First-principles data

## gas-phase electron-impact dissociative ionization e + IrH₂ → IrH⁺ + H + 2e
CCSD(T)//ωB97X-D3(BJ) results
remark: not checked against measurements
thermochemical threshold energy at 0 K: 11.84 eV

## H_i in a-In-Ga-Zn-O (In:Ga:Zn = 5:1:6), 162-atom sample no. 1
HSE06 hybrid DFT results
remark: a learned potential made the glass; not checked against measurements; the RPA puts such levels lower in energy
transition level below conduction band (+1/-1, between each charge's most stable site, counting only the hydride at -1): -1.15 eV

## bare (0001) face of ruthenium, (cyclopentadienyl)tris(dimethylamido)hafnium adsorbed on a full inhibitor layer of 3-hexyne (bound by hexyne → C6H9* + ½ H2; 3.2 per nm²), less one molecule per cell,, 1.57 nm² cell
rev-vdW-DF2//r²SCAN+rVV10 results
remark: not checked against measurements
molecular adsorption energy (negative if bound): -0.65 eV

## bare Mo(110), reaction MoO2Cl2 → MoO2Cl* + Cl* at a full inhibitor layer of 1-hexyne (bound by BuCCH → C6H9* + ½ H2; 5.9 per nm²), 1.54 nm² cell, gas at 10 Pa
transition-state theory on optB88-vdW//r²SCAN+rVV10 results
remark: not checked against measurements; from a constrained structure, not a true saddle; the inhibitors move aside, over an unknown barrier; the product can fall back, so it assumes a further step that takes 1 s; the top may be a constrained point on the way into the layer; with estimated vibrations
log10 of the net rate per site in s⁻¹, ignoring competing reactions (250 °C): -18.6
log10 of the net rate per site in s⁻¹, ignoring competing reactions (400 °C): -16.3
log10 of the net rate per site in s⁻¹, ignoring competing reactions (550 °C): -15.9

## gas-phase reaction Mo(MeCp)(CO)2(NO) + Si(NH2)4 → Mo(NH2)(CO)2(NO) + Si(NH2)3(cyclo[C(CH3)CHCHCHCH]), second reactant: a molecular model of an amino group; surface modeled: silicon nitride
ωB97M-V//ωB97X-D3(BJ) results
remark: not checked against measurements
reaction enthalpy at 298 K: 275.3 kJ/mol
Gibbs energy of reaction at 100 °C and 1 bar: 258.2 kJ/mol
Gibbs energy of reaction at 200 °C and 1 bar: 253.5 kJ/mol
Gibbs energy of reaction at 300 °C and 1 bar: 248.8 kJ/mol
Gibbs energy of reaction at 400 °C and 1 bar: 244.1 kJ/mol

## single nitrogen vacancy near the interface of fully strained Al₀.₂₅Ga₀.₇₅N on (0001)-oriented GaN, 3.5 Å into the Al0.25Ga0.75N from interface 1, the Ga face, (0001), of GaN against Al0.25Ga0.75N, at a site bonded to 1 Al + 3 Ga
r2SCAN meta-GGA results
remark: one site in one model; shallow levels aren't counted
stable charge with the Fermi level at the VBM of GaN: 3 e
stable charge with the Fermi level at the CBM of GaN: 1 e

## bare (110) face of tungsten, MoCl5 adsorbed on a full inhibitor layer of iodoethane (bound by EtI → C2H4* + I* + ½ H2; 2.7 per nm²), less one molecule per cell,, 1.48 nm² cell
transition-state theory on rev-vdW-DF2//r²SCAN+rVV10 results
remark: not checked against measurements; the inhibitors move aside, over an unknown barrier; the reference layer relaxed to a lower form; with estimated vibrations
Arrhenius activation energy of molecular desorption (400 °C): 5.31 eV
log10 of the rate constant of molecular desorption in s⁻¹ (250 °C): -32.5
log10 of the rate constant of molecular desorption in s⁻¹ (400 °C): -21.1
log10 of the rate constant of molecular desorption in s⁻¹ (550 °C): -13.9

## bare rutile-phase SnO₂ (110) substrate, surface Sn atom (bonded to 5 O, and to O of the adsorbate; 1.4 Å below the adsorbate-free surface's top heavy atom) beside the adsorbed product of the step MoO2Cl2 → MoO2Cl* + Cl*, coverage 0.78 per nm²
r²SCAN ΔSCF on r²SCAN+rVV10 geometries results
remark: its lab check passed, but had no case like this; the product may have lower forms
core-level Sn 3d5/2 binding-energy shift (relative to the substrate's own line): 0.43 eV
initial-state part of the Sn 3d5/2 shift (relative to the substrate's own line): 0.35 eV
final-state (screening) part of the Sn 3d5/2 shift (relative to the substrate's own line): 0.08 eV

## HfZrO₄ (P2₁, No. 4), cerium-on-zirconium substitution, an ordered alloy
r²SCAN with HSE06 band edges results
remark: such peaks were too low in GaN; not checked against measurements
emission peak if radiative (hole capture at charge -1): 2.84 eV

## gas-phase ion-pair formation e⁻ + HfH(NMe2)3 → Hf(NMe2)3⁺ + H⁻ + e⁻
ωB97M-V//ωB97X-D3(BJ) results
remark: not checked against measurements
thermochemical threshold energy at 0 K: 8.10 eV

## amorphous hydrogenated silicon carbonitride (a-SiCN:H) containing 21 at.% hydrogen (Si₄₆N₃₂C₂₆H₂₈ model), reaction Si-N + H2O → Si-OH + H-N of one molecule with one Si-N bond, at one 1.79 Å bond picked as typical, with the attacked Si bonded to 4 N, and the leaving N to 3 Si at angles of 115° and 124° to the bond
r²SCAN on r²SCAN+rVV10 geometries results
remark: barely checked against measurements; the glass is a bond-switching model; this glass's gap and easiest reactions may be those of defects; probably about 0.2 eV too low, to judge by coupled cluster on molecules
transition-state energy (relative to the free gas and the empty glass): 2.07 eV

## amorphous SiO₂ with an orthorhombic Hf₀.₅Zr₀.₅O₂(100) overlayer, mean line of the regular O atoms inside the orthorhombic Hf0.5Zr0.5O2 in a stack
PBEsol ΔSCF on HSE06 geometries results
remark: one small model of the interface; the alloy is an ordered stand-in
core-level O 1s binding energy (from the valence band maximum of orthorhombic Hf0.5Zr0.5O2, calibrated to one measured line): 528.40 eV

## clean (100) surface of silicon with p(2×2) ordering of buckled dimers, surface Si atom (bonded to 3 Si, and to Ga of the adsorbate; 0.1 Å below the adsorbate-free surface's top heavy atom) beside intact adsorbed GaMe3, coverage 0.85 per nm²
r²SCAN+rVV10 results
remark: at best metastable, as a reacted form is lower
shortest bond length Si-Si: 2.32 Å
longest bond length Si-Si: 2.38 Å
bond length Si-Ga (to the adsorbate): 2.65 Å

## Hf₀.₅Zr₀.₅O₂:Te (Pca2₁, Te on 12.5% of cation sites), stress-free, one quasi-random Hf14Zr14Te4O64 cell, uniform polarization reversal with the polar and spacer layers swapping roles
DFT-LDA results
remark: not checked against measurements
energy of the reversed state relative to the start, with the dopants left in place: 6.5 meV per formula unit
spontaneous polarization (half the charge switched along c): 47.4 μC/cm²

## dissociative electron capture by As(CF₃) to form As + CF₃⁻ in the gas phase
ωB97M-V//ωB97X-D3(BJ) results
remark: not checked against measurements
thermochemical threshold energy at 0 K: 0.57 eV

## gas-phase reaction HfCpCl3 + SiCl(OSiH3)3 → HfCl4 + Si(OSiH3)3(cyclo[CHCHCHCHCH]), second reactant: a molecular model of a chloride; surface modeled: silica
transition-state theory with Eckart tunneling on r²SCAN-D4//ωB97X-D3(BJ) results
remark: not checked against measurements
log10 of the rate constant in cm³ molecule⁻¹ s⁻¹ (100 °C, high-pressure limit): -47.3
log10 of the rate constant in cm³ molecule⁻¹ s⁻¹ (200 °C, high-pressure limit): -41.2
log10 of the rate constant in cm³ molecule⁻¹ s⁻¹ (300 °C, high-pressure limit): -37.1
log10 of the rate constant in cm³ molecule⁻¹ s⁻¹ (400 °C, high-pressure limit): -34.2

## a-InGaZnO₄ (low density, 5.24 g/cc), Zn atom (bonded to 4 O; 3.80 Å from the defect) at an O vacancy holding one H (charge +1; as H on metal; the missing O was bonded to 2 In and 1 Ga; nearest metals Ga at 1.8 Å, In at 2.3 Å, In at 2.4 Å, Ga at 3.3 Å and In at 3.4 Å)
r2SCAN meta-GGA results
remark: such values missed their lab check; a learned potential made the glass
quadrupole coupling C_Q of ⁶⁷Zn: 26.0 MHz
field-gradient asymmetry η: 0.30

## amorphous In-Ga oxide (In:Ga = 1:1), H atom (neighbours In at 1.90 Å (which has 4 O), In at 2.05 Å (5 O); nearest O at 2.66 and 2.71 Å) at an O vacancy holding one H (charge -1; as H on metal; the missing O was bonded to 4 In; nearest metals In at 2.1 Å, In at 2.3 Å, In at 2.3 Å, In at 2.6 Å and Ga at 3.1 Å)
r2SCAN meta-GGA results
remark: such values missed their lab check, which had only other elements; a learned potential made the glass; it may ionize in a larger cell; metals trap two of the electrons, and in HSE06 such forms are almost never as stable as charge +1
quadrupole coupling C_Q of ²H: 0.048 MHz
field-gradient asymmetry η: 0.33

## the gas-phase dissociative ionization e⁻ + SiMe2(vinyl) → SiMe(vinyl) + CH3⁺ + 2 e⁻
PBE0-D3(BJ)//ωB97X-D3(BJ) results
remark: not checked against measurements
thermochemical threshold energy at 0 K: 12.77 eV

## isolated Ru⁰–Os⁰ atom pair, lowest electronic state found, the interaction energy over the bare nuclei's repulsion
scalar-relativistic r²SCAN results
remark: not checked against measurements; lacks spin-orbit coupling, which matters here
screening function (1.8 Å apart): -5.07e-05
screening function (2 Å apart): -0.000131

## one Cr atom on free-standing monolayer 1T-SnS2 with two S vacancies, one in each face and as close as they can be
RPBE on r²SCAN+rVV10 geometries results
remark: not checked against measurements
barrier to pass through the sheet from where it lands: 1.55 eV
barrier to pass through the sheet from its deepest site: 2.90 eV

## Σ99 (557)[11̄0] STGB in FCC aluminum
r2SCAN meta-GGA results
radius of the largest interstitial hole, to the nearest nucleus: 2.28 Å

## wurtzite AlN (P6₃mc, No. 186), carbon in an interstitial position, charge +2, no free-carrier scattering, 1e20 defects/cm³
HSE06 (partly with r²SCAN force constants) + T-matrix and Boltzmann transport results
remark: the same calculation in r2SCAN missed its lab check on dopants that give free carriers; the defect's scattering is probably a little low; from a small supercell, whose images affect the defect strongly; rough, as a distortion around the defect is nearly unstable
mean phonon-defect scattering rate (2 THz): 8.1 ns⁻¹
mean phonon-defect scattering rate (3 THz): 260 ns⁻¹
mean phonon-defect scattering rate (4 THz): 130 ns⁻¹
mean phonon-defect scattering rate (6 THz): 190 ns⁻¹
mean phonon-defect scattering rate (8 THz): 160 ns⁻¹
mean phonon-defect scattering rate (12 THz): 140 ns⁻¹

## the MnP-type NiSi(010) / about 5 Å of melt-quenched TiN / MnP-type NiSi(010) junction, the lowest in energy of 3 small samples, listed from the bottom up, close-packed rows parallel
r²SCAN + Landauer transport results
remark: this method missed its lab check on sharp joins of pure metals; a learned potential made the glass; the film has reacted with the leads
specific resistance: 4.32 fΩ m²
mean electron reflection probability: 71.0 %
Landauer conductance per area: 0.1644 ×10¹⁵ S/m²